Relaxed structures from a DFT study of the etch step (*O)SiF3 + Cl(g) → *O• + SiClF3(g) (Cl• breaking the last Si-O back bond, from the Si side; once the site has reacted with 2 HF) on α-cristobalite SiO2(101) with 4.9 F per nm²

They can include metastable forms and reference structures, such as a clean host or a free molecule. Learned potentials proposed many of the starting structures, and made any amorphous part.

A slab (ClF10H10O56Si32, net moment 1 μB), relaxed in r2SCAN+rVV10 with the first 40 atoms held:
109
Lattice="12.8567 0 0 -2.0524 12.6918 0 0 0 25" pbc="T T F"
H 7.08 2.814 6
H 3.353 5.987 6
H -0.375 9.16 6
H 8.755 12.333 6
H 1.73 0.184 6.474
H 10.859 3.357 6.474
H 7.132 6.53 6.474
H 3.405 9.703 6.474
O 5.86 1.102 7.332
O 2.133 4.275 7.332
O 11.262 7.448 7.332
O 7.535 10.621 7.332
Si 6.589 2.542 7.355
Si 2.862 5.715 7.355
Si -0.866 8.888 7.355
Si 8.264 12.061 7.355
Si 2.254 0.295 7.843
O 9.267 0.518 7.774
Si 11.383 3.467 7.843
O 5.539 3.691 7.774
Si 7.656 6.64 7.843
O 1.812 6.864 7.774
Si 3.929 9.813 7.843
O 10.941 10.037 7.774
O 0 2.816 7.898
O 9.129 5.989 7.898
O 5.402 9.162 7.898
O 1.675 12.335 7.898
Si 5.232 0.017 8.345
O 2.383 1.84 8.29
Si 1.505 3.19 8.345
O 11.512 5.013 8.29
Si 10.634 6.363 8.345
O 7.785 8.186 8.29
Si 6.907 9.536 8.345
O 4.058 11.358 8.29
O 7.806 2.577 8.414
O 4.078 5.75 8.414
O 0.351 8.923 8.414
O 9.481 12.096 8.414
Si 9.099 1.716 8.846
Si 5.377 4.891 8.848
Si 1.65 8.065 8.844
Si 10.78 11.238 8.845
O 10.407 2.669 8.868
O 6.682 5.844 8.865
O 2.954 9.018 8.865
O -0.776 12.195 8.865
O 5.251 0.654 9.827
O 1.548 3.842 9.822
O 10.669 6.999 9.83
O 6.932 10.179 9.828
O 8.888 1.12 10.338
O 5.186 4.298 10.337
O 1.457 7.473 10.331
O 10.59 10.642 10.332
Si 4.7 0.378 11.322
O 0.338 2.118 11.338
Si 1.036 3.573 11.326
O 9.392 5.309 11.344
Si 10.138 6.742 11.33
O 5.813 8.293 11.258
Si 6.383 9.811 11.297
O 1.927 11.616 11.309
O 3.586 1.484 11.726
O -0.034 4.705 11.745
O 9.098 7.902 11.743
O 5.196 10.853 11.66
O 11.073 0.631 11.756
Si 9.604 1.288 11.771
O 7.305 3.759 11.844
Si 5.815 4.381 11.826
O 3.574 6.971 11.843
Si 2.098 7.624 11.809
Si -1.643 10.79 11.817
O -0.182 10.107 11.885
H 6.762 0.23 12.151
O 9.728 2.842 12.187
O 2.237 9.176 12.235
O -1.463 12.343 12.227
Si 12.557 0.985 12.277
Si 8.799 4.155 12.291
O 5.926 5.913 12.327
Si 5.092 7.28 12.281
Si 1.326 10.503 12.298
O 5.881 0.525 12.409
O 2.265 3.641 12.367
O 11.37 6.781 12.371
O 7.586 9.944 12.373
H 4.818 10.768 12.543
Si 3.507 2.698 12.786
O 4.863 3.558 12.823
Si -0.19 5.923 12.794
O 1.127 6.845 12.832
Si 8.905 9.112 12.796
O 10.205 10.057 12.835
O 8.706 0.497 12.866
F 5.102 7.957 13.704
F 12.488 1.521 13.754
F 8.812 4.665 13.777
F 1.352 11.06 13.768
F 3.247 2.136 14.225
F -0.413 5.349 14.234
F 8.688 8.525 14.232
Si 6.725 12.57 14.344
F 5.651 11.435 14.46
F 8.144 11.982 14.635
F 8.457 0.992 15.395
Cl 6.419 12.239 17.898

A slab (ClF10H10O56Si32, net moment 1 μB), relaxed in r2SCAN+rVV10 with the first 40 atoms held:
109
Lattice="12.8567 0 0 -2.0524 12.6918 0 0 0 25" pbc="T T F"
H 7.08 2.814 6
H 3.353 5.987 6
H -0.375 9.16 6
H 8.755 12.333 6
H 1.73 0.184 6.474
H 10.859 3.357 6.474
H 7.132 6.53 6.474
H 3.405 9.703 6.474
O 5.86 1.102 7.332
O 2.133 4.275 7.332
O 11.262 7.448 7.332
O 7.535 10.621 7.332
Si 6.589 2.542 7.355
Si 2.862 5.715 7.355
Si -0.866 8.888 7.355
Si 8.264 12.061 7.355
Si 2.254 0.295 7.843
O 9.267 0.518 7.774
Si 11.383 3.467 7.843
O 5.539 3.691 7.774
Si 7.656 6.64 7.843
O 1.812 6.864 7.774
Si 3.929 9.813 7.843
O 10.941 10.037 7.774
O 0 2.816 7.898
O 9.129 5.989 7.898
O 5.402 9.162 7.898
O 1.675 12.335 7.898
Si 5.232 0.017 8.345
O 2.383 1.84 8.29
Si 1.505 3.19 8.345
O 11.512 5.013 8.29
Si 10.634 6.363 8.345
O 7.785 8.186 8.29
Si 6.907 9.536 8.345
O 4.058 11.358 8.29
O 7.806 2.577 8.414
O 4.078 5.75 8.414
O 0.351 8.923 8.414
O 9.481 12.096 8.414
Si 1.65 8.065 8.846
Si 10.779 11.239 8.843
Si 9.1 1.712 8.854
O 10.405 2.671 8.868
Si 5.376 4.889 8.852
O 6.68 5.846 8.864
O 2.952 9.024 8.866
O -0.775 12.195 8.866
O 5.202 0.657 9.82
O 1.567 3.859 9.813
O 10.684 7.008 9.826
O 6.916 10.211 9.817
O 8.913 1.103 10.349
O 5.202 4.296 10.345
O 1.478 7.467 10.335
O 10.586 10.64 10.326
O 0.626 2 11.343
Si 1.181 3.512 11.338
O 9.597 5.175 11.31
Si 10.251 6.649 11.338
O 5.938 8.29 11.273
Si 6.515 9.801 11.321
Si 4.851 0.36 11.365
O 2.195 11.567 11.492
O 11.227 0.693 11.556
Si 9.716 1.22 11.748
O 7.402 3.78 11.733
O 3.673 6.967 11.745
O -0.04 10.138 11.661
Si 5.909 4.382 11.803
Si 2.173 7.565 11.794
Si -1.542 10.721 11.769
O 5.355 10.814 11.85
O 3.778 1.414 11.928
O 0.051 4.539 11.855
O 9.159 7.712 11.861
H 4.9 12.627 11.998
O 6.261 0.606 12.163
Si 12.671 0.937 12.23
O 9.751 2.745 12.264
O 2.468 3.653 12.296
Si 8.885 4.096 12.266
O 6.01 5.91 12.312
O 11.531 6.715 12.316
Si 5.17 7.271 12.254
O 2.279 9.095 12.296
O 7.819 9.913 12.27
Si 1.402 10.442 12.322
O -1.431 12.247 12.285
Si -0.077 5.831 12.817
O 1.275 6.702 12.813
Si 9.054 9.019 12.801
O 10.434 9.842 12.788
H 5.08 10.691 12.771
O 9.011 0.292 12.877
Si 3.657 2.723 12.863
O 5.037 3.542 12.859
F 12.499 1.525 13.679
F 8.837 4.671 13.728
F 5.12 7.936 13.682
F 1.172 10.898 13.805
F 3.309 2.305 14.329
F -0.342 5.359 14.286
F 8.759 8.586 14.277
F 8.845 11.907 14.299
Si 7.33 12.327 14.296
Cl 3.807 12.578 14.426
F 6.491 11.028 14.543
F 9.149 0.641 15.462
